| Formula | Functional | Remark | Result |
|---|---|---|---|
| a single Mn adatom on Al(110) | transition-state theory on RPBE with r²SCAN+rVV10's prefactor | the same calculation in r2SCAN+rVV10 missed its lab check on barriers; the adatom is metastable, as it's lower once it enters or rearranges the surface | rate per path of hopping in the easiest direction (25 °C) 1600 s⁻¹; rate per path of hopping in the easiest direction (100 °C) 130000 s⁻¹; rate per path of hopping in the easiest direction (250 °C) 1.8e+07 s⁻¹; rate per path of hopping in the easiest direction (400 °C) 2.8e+08 s⁻¹ |
| single Fe adatom on bare CoSi2(111), ending in a Si-Co-Si trilayer | transition-state theory on RPBE with r²SCAN+rVV10's prefactor | the same calculation in r2SCAN+rVV10 missed its lab check on barriers | rate per path of hopping in the easiest direction (25 °C) 2e-16 s⁻¹; rate per path of hopping in the easiest direction (100 °C) 1.1e-10 s⁻¹; rate per path of hopping in the easiest direction (250 °C) 0.00042 s⁻¹; rate per path of hopping in the easiest direction (400 °C) 1.8 s⁻¹ |
| single zinc adatom supported on monolayer SnS2 in the 1T phase | transition-state theory on HSE06//r²SCAN+rVV10 with r²SCAN+rVV10's prefactor | the same calculation in r2SCAN+rVV10 missed its lab check on barriers | rate per path of hopping in the easiest direction (25 °C) 5.8e-06 s⁻¹; rate per path of hopping in the easiest direction (100 °C) 0.024 s⁻¹; rate per path of hopping in the easiest direction (250 °C) 320 s⁻¹; rate per path of hopping in the easiest direction (400 °C) 63000 s⁻¹ |
| Sb monomer on Ti(0001) | transition-state theory on PBEsol | the same calculation in r2SCAN+rVV10 missed its lab check on barriers; the program warned about an electronic state | rate per path of hopping in the easiest direction (25 °C) 6.7e+10 s⁻¹ |
| Nb monomer on Cu(110) | transition-state theory on r²SCAN+rVV10 | this method missed its lab check on barriers; the adatom is metastable, as it's lower once it enters or rearranges the surface; functionals disagree on its spin; only a scale, as the barrier is under 3 kT | rate per path of hopping in the easiest direction (400 °C) 1.1e+11 s⁻¹ |
| isolated Cu adatom on Au(111) under 3% biaxial tensile strain | transition-state theory on r²SCAN+rVV10 | not checked against measurements | rate per path of hopping in the easiest direction (25 °C) 4.6e+10 s⁻¹; rate per path of hopping in the easiest direction (100 °C) 1.1e+11 s⁻¹ |
| Sn monomer on Ta(110) | transition-state theory on RPBE with r²SCAN+rVV10's prefactor | the same calculation in r2SCAN+rVV10 missed its lab check on barriers | rate per path of hopping in the easiest direction (25 °C) 5.5e+08 s⁻¹; rate per path of hopping in the easiest direction (100 °C) 2.9e+09 s⁻¹; rate per path of hopping in the easiest direction (250 °C) 1.9e+10 s⁻¹; rate per path of hopping in the easiest direction (400 °C) 5.2e+10 s⁻¹ |
| one Ag adatom on the Mo(110) surface biaxially compressed by 3% | transition-state theory on RPBE with r²SCAN+rVV10's prefactor | not checked against measurements | rate per path of hopping in the easiest direction (25 °C) 4.6e+09 s⁻¹; rate per path of hopping in the easiest direction (100 °C) 1.3e+10 s⁻¹ |
| Hf monomer on Zn(0001) | transition-state theory on r²SCAN+rVV10 | this method missed its lab check on barriers | rate per path of hopping in the easiest direction (25 °C) 0.019 s⁻¹; rate per path of hopping in the easiest direction (100 °C) 15 s⁻¹; rate per path of hopping in the easiest direction (250 °C) 27000 s⁻¹; rate per path of hopping in the easiest direction (400 °C) 1.8e+06 s⁻¹ |
| O monomer on W(100) | transition-state theory on PBEsol with r²SCAN+rVV10's prefactor | the same calculation in r2SCAN+rVV10 missed its lab check on barriers | rate per path of hopping in the easiest direction (25 °C) 15 s⁻¹; rate per path of hopping in the easiest direction (100 °C) 3800 s⁻¹; rate per path of hopping in the easiest direction (250 °C) 2.1e+06 s⁻¹; rate per path of hopping in the easiest direction (400 °C) 7e+07 s⁻¹ |
| Ga monomer on Pt(111) | transition-state theory on PBEsol with r²SCAN+rVV10's prefactor | the same calculation in r2SCAN+rVV10 missed its lab check on barriers | rate per path of hopping in the easiest direction (25 °C) 3.3e+09 s⁻¹; rate per path of hopping in the easiest direction (100 °C) 1.3e+10 s⁻¹; rate per path of hopping in the easiest direction (250 °C) 5.8e+10 s⁻¹ |
| single gallium adatom supported on monolayer PtSe2 in the 1T phase | transition-state theory on PBEsol with r²SCAN+rVV10's prefactor | the same calculation in r2SCAN+rVV10 missed its lab check on barriers | rate per path of hopping in the easiest direction (25 °C) 3.7e+07 s⁻¹; rate per path of hopping in the easiest direction (100 °C) 3.4e+08 s⁻¹; rate per path of hopping in the easiest direction (250 °C) 4.4e+09 s⁻¹; rate per path of hopping in the easiest direction (400 °C) 1.8e+10 s⁻¹ |
| Pt₁ on H-passivated diamond(111) (one H per top C atom) | transition-state theory on PBEsol | the same calculation in r2SCAN+rVV10 missed its lab check on barriers; it has partly or wholly broken a bond of the surface; the prefactor is assumed, and may be tenfold off | rate per path of hopping in the easiest direction (25 °C) 1.3e-13 s⁻¹; rate per path of hopping in the easiest direction (100 °C) 2.3e-08 s⁻¹; rate per path of hopping in the easiest direction (250 °C) 0.025 s⁻¹; rate per path of hopping in the easiest direction (400 °C) 58 s⁻¹ |
| single Sn_ad on bare, dimerized Si(100) (buckled, p(2×2)) | transition-state theory on HSE06//r²SCAN+rVV10 with r²SCAN+rVV10's prefactor | the same calculation in r2SCAN+rVV10 missed its lab check on barriers; assumes that the spin changes freely along the path | rate per path of hopping in the easiest direction (25 °C) 4e+06 s⁻¹; rate per path of hopping in the easiest direction (100 °C) 5.8e+07 s⁻¹; rate per path of hopping in the easiest direction (250 °C) 1.2e+09 s⁻¹; rate per path of hopping in the easiest direction (400 °C) 6.6e+09 s⁻¹ |